Calculated properties

Crystal & Space group & System & Method & Remark & Surface energy σ [J/m2] \\
\hline
Cu$_2$Ni$_5$Mo & I4/mmm, no. 139 & (114) face, treated as non-magnetic & r2SCAN meta-GGA & - & 2.14 \\
Tb$_5$AsSe$_5$ & C2/m, no. 12 & (010) face & r2SCAN meta-GGA & - & 0.55 \\
In$_3$Cd$_3$Sc$_2$ & Pmmm, no. 47 & (112) face & r2SCAN meta-GGA & - & 0.91 \\
K3MoF6 & Fm-3m & (100) surface & r2SCAN+U & - & 0.23 \\
ordered Mg$_{0.5}$Hg$_{0.5}$S & P$\bar{4}$m2, no. 115 & (001) face & r2SCAN meta-GGA & may be polar & 1.57 \\
elpasolite cesium sodium indium chloride & - & (111) face & r2SCAN meta-GGA & - & 0.23 \\
Ti$_5$Si$_2$C$_3$ & R$\bar{3}$m, no. 166 & (01$\bar{1}$5) face & r2SCAN meta-GGA & - & 2.25 \\
Na$_4$Si$_{23}$ & Pm$\bar{3}$n, no. 223 & (111) face & r2SCAN meta-GGA & - & 0.84 \\
Pd$_6$TiLi & Fm$\bar{3}$m, no. 225 & (100) face & r2SCAN meta-GGA & - & 1.69 \\
XA-type CoFe$_2$Si & - & (210) face & r2SCAN meta-GGA & - & 2.51 \\
Heusler FeCo$_2$Si & - & (331) face & r2SCAN meta-GGA & - & 2.60 \\
SnCdRb$_2$S$_4$ & I$\bar{4}$2m, no. 121 & (110) face & r2SCAN meta-GGA & - & 0.21 \\
CdBeGe$_2$Sb$_4$ & I$\bar{4}$, no. 82 & (100) face & r2SCAN meta-GGA & - & 0.67 \\
Rb2HgSnTe4 & I-42m & (110) surface & r2SCAN+rVV10 & may be polar & 0.63 \\
Ba$_3$SbBO$_3$ & P6$_3$/mmc, no. 194 & (11$\bar{2}$4) face & r2SCAN+rVV10 & - & 0.80 \\
Ru$_3$YB$_2$ & P6/mmm, no. 191 & (30$\bar{3}$1) face & r2SCAN meta-GGA & - & 2.40 \\
BaSe$_3$ (barium triselenide) & P$\bar{4}$2$_1$m, no. 113 & (102) face & r2SCAN+rVV10 & - & 0.54 \\
Al$_2$GaMn & I4/mmm, no. 139 & (111) face & r2SCAN meta-GGA & - & 1.03 \\
SrGeTeO6 & P312 & (2-1-12) surface & DFT (PBEsol) & - & 0.96 \\
BeMgTe$_2$ & I$\bar{4}$2d, no. 122 & (114) face & r2SCAN meta-GGA & - & 0.53 \\
TaInBa$_4$O$_8$ & Cmmm, no. 65 & (010) face & r2SCAN meta-GGA & - & 0.59 \\
BaGa & R-3m & (0001) surface & r2SCAN+rVV10 & - & 0.36 \\
TaNdCa$_2$O$_6$ & P2$_1$, no. 4 & (111) face & r2SCAN meta-GGA & - & 1.31 \\
Zr3ZnO & Cmcm & (010) surface & r2SCAN meta-GGA & - & 1.60 \\